Computed values

Compound & Space group & Case & Theory & Remark & Result \\
\hline
gaseous MoCp(allyl)(CO)2⁻ & - & doublet, rearranged, anion of: (allyl)dicarbonyl(cyclopentadienyl)molybdenum & ωB97X-D3(BJ) & - & zero-point energy 4.620 eV \\
bare (111)-oriented copper surface & - & C atom (bonded to H, C and N; one of 2 alike) of intact adsorbed 1,3-dimethylimidazol-2-ylidene, surface coverage 1.14 nm⁻² & PBEsol ΔSCF on r2SCAN+rVV10 geometries & its lab check passed, but had no case like this; the hole is probably overscreened in this small cell; a charge-transfer final state, so the main line may lie higher & C 1s core-level binding energy (CLBE, Fermi-level reference, aligned to one measured peak) 286.14 eV \\
a shorted capacitor of polar (Pca21) Hf0.5Zr0.5O2 (001) between Mo(111) electrodes & - & 8 cation planes thick, ordered alloy, bcc Mo strained to fit the film, abrupt single-domain model, polarization counted from cubic fluorite, planes counted from the interface that the polarization points away from & r2SCAN+rVV10 & not checked against measurements; the electrode is strained by up to 6.3%; an electrode reconstructed & cation–anion polar displacement along the film normal in cation plane 2 0.33 angstrom; cation–anion polar displacement along the film normal in cation plane 3 0.33 angstrom; cation–anion polar displacement along the film normal in cation plane 4 0.34 angstrom; cation–anion polar displacement along the film normal in cation plane 5 0.34 angstrom; cation–anion polar displacement along the film normal in cation plane 6 0.35 angstrom; cation–anion polar displacement along the film normal in cation plane 7 0.37 angstrom \\
tetragonal titanium trialuminide & I4/mmm & diffusion of interstitial Cl, highest-D direction, (001) in-plane & r2SCAN+rVV10 + harmonic transition-state theory on rescaled r2SCAN geometries and vibrations & not checked against measurements; most of the impurity would be trapped at vacancies, so a measured diffusivity would be lower & log10 of the diffusion coefficient in m²/s at 100 °C -10.5; log10 of the diffusion coefficient in m²/s at 400 °C -8.7; log10 of the diffusion coefficient in m²/s at 800 °C -7.9; effective activation energy of diffusivity, −k$_B$ d(ln D)/d(1/T), at 400 °C 0.30 eV; log10 of the diffusion pre-exponential factor D$_0$ (m²/s) at 400 °C -6.5 \\
dissociative ionization of gas-phase MoFCl by electron impact to give MoCl⁺ + F + 2e⁻ & - & - & PBE0-D3(BJ)//ωB97X-D3(BJ) & not checked against measurements & thermochemical reaction threshold ΔE(0 K) 13.10 eV \\
zincblende silicon carbide & - & Ta substituting for Si, charge state +1, free-carrier scattering neglected & r2SCAN + T-matrix and Boltzmann transport & this method missed its lab check on dopants that give free carriers; the defect's scattering is probably a little low; rough, as it's largely extrapolated to long waves & lattice thermal conductivity κ$_L$ (300 K, 1e21 defects/cm³) 47.5 W/(m·K) \\
Mo6 adsorbed on single-layer 1T-PtSe$_2$ & - & lowest-energy isomer identified, without surface reaction & DFT-PBEsol & the same calculation in r2SCAN+rVV10 missed its lab check; a larger cell may hold a lower, longer shape; rests on an intact structure that is metastable against reacting with the surface; a cluster reacted with the surface in this method; the flat form isn't level & formation energy per atom with respect to bulk metal 2.35 eV; per-atom atomisation energy of the adsorbed cluster into gas-phase atoms, leaving the clean slab 4.77 eV; E$_{frag}$ (4 + 2 atoms, fragments adsorbed) 4.85 eV; E$_{frag}$ (3 + 3 atoms, fragments adsorbed) 4.41 eV \\
gaseous trimethoxy(propyl)silane (Si(nPr)(OMe)3) & - & C atom (bonded to 2 H, C and Si), molecule in vacuo & r2SCAN+rVV10 & - & r(C-H) 1.10 angstrom; d_C-C 1.53 angstrom; r(C-Si) 1.85 angstrom \\
a-InGaZnO (In:Ga:Zn = 5:1:6) & - & Zn atom (bonded to 4 O; 3.81 Å from the defect) at an O vacancy (charge 0; the missing O was bonded to 2 In and 2 Zn; nearest metals Zn at 2.1 Å, In at 2.3 Å, Zn at 2.3 Å, In at 2.5 Å and Zn at 2.9 Å) & DFT-r2SCAN & such values missed their lab check; a learned potential made the glass; it may ionize in a larger cell & ⁶⁷Zn NMR quadrupolar coupling parameter C_Q -11.1 MHz; electric field gradient asymmetry parameter 0.65 \\
low-density a-InGaZnO$_4$ model with ρ = 4.75 g·cm⁻³ & - & Zn atom (bonded to 5 O at 1.91 to 2.35 Å), defect-free, melt-quenched sample 8 & HSE06 on r2SCAN geometries & such values missed their lab check; a learned potential made the glass & ⁶⁷Zn NMR quadrupolar coupling parameter C_Q -34.9 MHz \\
fluorinated α-Al$_2$O$_3$(0001) with 15.3×10¹⁴ F/cm² & - & reaction Al(hfac)* + F* + Hhfac(g) → Al(hfac)2* + HF(g) at a top Al atom (originally bonded to 3 O and 3 F), A = 1.37 nm² per surface cell & rev-vdW-DF2//r2SCAN+rVV10 & not checked against measurements; a state may be metastable & ΔE of ligand uptake -0.04 eV \\
Al–N bond cleavage in Al(OH)$_2$(H$_2$O)-NHAl(OH)$_2$(H$_2$O) (a cluster model of AlN) by HCl in aqueous solution & - & with 3 extra waters treated explicitly, 1 mol L⁻¹ preassembled etchant, metal first coordinates the incoming group & DLPNO-CCSD(T)/CBS//B3LYP-D4 plus ωB97M-V/SMD solvation & this method missed its lab check; the change with temperature is unreliable; the metal has fewer neighbors than in many solids, so may react far more easily than its film; the metal may hold too few waters; ωB97M-V's barriers on metals are below measured ones; forms with a further bridge, which can be much lower, were left out & log10 of the per-bond transition state theory rate in s⁻¹ at 80 °C with 1 M preformed etchant complex 5.1 \\